{"formula": "Pt4Ni3Al2", "sg": "C2/m", "case": "neutral Al-on-Ni antisite (next to 3 Al, 3 Ni and 6 Pt), 36-atom cell, from the pure elements", "xc": "r2SCAN+rVV10", "remark": "doubtful: it includes the strain energy of another functional's geometry", "formation enthalpy [eV]": -1.66}
{"formula": "α-cristobalite GeO2", "sg": "P4_12_12", "case": "neutral germanium vacancy, 24-atom cell, Ge-rich", "xc": "DFT (r2SCAN)", "formation enthalpy [eV]": 11.75}
{"formula": "P1 S1 Sc4 Se2", "sg": "P2/m", "case": "neutral phosphorus-on-selenium antisite defect (site 1 of 2), 32-atom cell, from the pure elements", "xc": "r2SCAN+SOC", "remark": "doubtful: it includes the strain energy of another functional's geometry", "formation enthalpy [eV]": 0.16}
{"formula": "Zr2MoSi2", "sg": "P4/mbm", "case": "neutral Zr vacancy, 30-atom cell, from the pure elements", "xc": "MS-PBEl", "remark": "doubtful: it includes the strain energy of another functional's geometry", "formation enthalpy [eV]": 4.67}
{"formula": "BaPbHf2O6", "sg": "Amm2", "case": "neutral O vacancy (2-fold site), 30-atom cell, from the pure elements", "xc": "OFR2", "remark": "doubtful: it includes the strain energy of another functional's geometry", "formation enthalpy [eV]": 5.38}
{"formula": "Al4 In1 N5", "sg": "Imm2", "case": "neutral aluminum self-interstitial, 50-atom cell, from the pure elements", "xc": "r2SCAN+D3(BJ)-ATM", "remark": "doubtful: it includes the strain energy of another functional's geometry", "formation enthalpy [eV]": 5.27}
{"formula": "Hg7 Se3 Te4", "sg": "Cm", "case": "neutral mercury vacancy (site 1 of 7), 42-atom cell, from the pure elements", "xc": "DFT-PBEsol", "formation enthalpy [eV]": 1.56}
{"formula": "Ti3GaC", "sg": "Cmmm", "case": "neutral Ga vacancy, 30-atom cell, from the pure elements", "xc": "hybrid DFT (HSE06)", "remark": "doubtful: it includes the strain energy of another functional's geometry", "formation enthalpy [eV]": 3.76}
{"formula": "Al3 As2 Ga1 Sb2", "sg": "R3m", "case": "neutral antimony-on-arsenic antisite defect (next to 4 Al), 32-atom cell, from the pure elements", "xc": "hybrid DFT (HSE06)", "remark": "doubtful: it includes the strain energy of another functional's geometry", "formation enthalpy [eV]": 0.63}
{"formula": "Hf1 N2 Nb2 W1", "sg": "P4mm", "case": "neutral tungsten-on-hafnium antisite defect, 24-atom cell, from the pure elements", "xc": "DFT-PBEsol", "formation enthalpy [eV]": 2.04}
{"formula": "Au5 Hf1", "sg": "C2/m", "case": "neutral gold vacancy (site 2 of 3), 36-atom cell, Au-rich", "xc": "DFT-PBEsol", "formation enthalpy [eV]": 1.06}
{"formula": "Cu3 Pt4", "sg": "R3", "case": "neutral platinum vacancy (site 1 of 2), 28-atom cell, Cu-rich", "xc": "DFT (r2SCAN)", "formation enthalpy [eV]": 1.26}
{"formula": "Sr3IrO6", "sg": "P21/c", "case": "neutral O vacancy (site 3 of 3), 40-atom cell, from the pure elements", "xc": "DFT-PBEsol", "remark": "not the ground state", "formation enthalpy [eV]": 2.89}
{"formula": "Ba1 Ca1 S3 Zn1", "sg": "Cmcm", "case": "neutral sulfur vacancy (5-fold site), 36-atom cell, from the pure elements", "xc": "hybrid DFT (HSE06)", "remark": "doubtful: it includes the strain energy of another functional's geometry", "formation enthalpy [eV]": 3.45}
{"formula": "Bi1 Ge2 Sb1 Se5", "sg": "Cm", "case": "neutral antimony vacancy, 36-atom cell, from the pure elements", "xc": "hybrid DFT (HSE06)", "remark": "doubtful: it includes the strain energy of another functional's geometry", "formation enthalpy [eV]": 1.60}
{"formula": "Cr1 Ga1 O6 V2", "sg": "R3", "case": "neutral vanadium self-interstitial, 40-atom cell, from the pure elements", "xc": "hybrid DFT (HSE06)", "remark": "doubtful: it includes the strain energy of another functional's geometry", "formation enthalpy [eV]": 1.39}